Computed values

## (110) face of bare molybdenum, ordered monolayer of the alkyne C8H6 (R-C≡CH → RCC* + ½ H2, R = phenyl)
BEEF-vdW on rev-vdW-DF2 geometries results
remark: this kind of calculation missed its lab check
packing density with the lowest energy per molecule (out of 3.58, 4.09 and 4.77): 3.58 molecules/nm²

## TiO2 (anatase, (101) surface, no adsorbates), ordered monolayer of the phosphonic acid C4H11O3P (R-PO(OH)2 → RPO3H* + H*, R = butyl, H* on a surface anion)
r2SCAN+rVV10 on rev-vdW-DF2 geometries results
remark: this kind of calculation missed its lab check; at one density or more, protons moved, so the layer isn't quite the equation's product
packing density with the lowest energy per molecule (out of 2.58, 3.45 and 5.17): 2.58 molecules/nm²

## bare α-Al2O3(0001), ordered monolayer of the thiol C6H5F9S (R-SH → RS* + H*, R = 1H,1H,2H,2H-perfluorohexyl, H* on a surface anion)
optB88-vdW on rev-vdW-DF2 geometries results
remark: this kind of calculation missed its lab check
packing density with the lowest energy per molecule (out of 2.04, 2.56 and 3.41): 2.04 molecules/nm²

## (100) face of bare copper, ordered monolayer of the phosphonic acid C18H39O3P (R-PO(OH)2 → RPO3H* + ½ H2, R = octadecyl)
BEEF-vdW on rev-vdW-DF2 geometries results
remark: this kind of calculation missed its lab check; at one density or more, a proton has passed between the heads, so the equation gives their average form
packing density with the lowest energy per molecule (out of 3.94, 4.51 and 5.26): 4.51 molecules/nm²

## bare monoclinic ZrO2(-111), ordered monolayer of the phosphonic acid C18H39O3P (R-PO(OH)2 → RPO3H* + H*, R = octadecyl, H* on a surface anion)
r2SCAN+rVV10 on rev-vdW-DF2 geometries results
remark: this kind of calculation missed its lab check; at one density or more, a proton has passed between the heads, so the equation gives their average form; at one density or more, protons moved, so the layer isn't quite the equation's product
packing density with the lowest energy per molecule (out of 2.25 and 4.51): 2.25 molecules/nm²

## bare Co(0001), ordered monolayer of the sulfonic acid C4H10O3S (R-SO3H → RSO3* + ½ H2, R = butyl)
BEEF-vdW on rev-vdW-DF2 geometries results
remark: this kind of calculation missed its lab check
packing density with the lowest energy per molecule (out of 3.17, 3.81 and 4.76): 4.76 molecules/nm²

## clean monoclinic WO3(001), ordered monolayer of the sulfonic acid C4H10O3S (R-SO3H → RSO3* + H*, R = butyl, H* on a surface anion)
optB88-vdW on rev-vdW-DF2 geometries results
remark: this kind of calculation missed its lab check; at one density or more, protons moved, so the layer isn't quite the equation's product
packing density with the lowest energy per molecule (out of 1.84 and 3.69): 1.84 molecules/nm²

## bare Cu2O(111), ordered monolayer of the amine C6H7N (R-NH2 → RNH2*, R = phenyl)
BEEF-vdW on rev-vdW-DF2 geometries results
remark: this kind of calculation missed its lab check; a non-stoichiometric surface may be more stable; at one density or more, not every molecule is bonded to the surface; at one density or more, includes a rearrangement of the surface
packing density with the lowest energy per molecule (out of 3.23 and 4.84): 3.23 molecules/nm²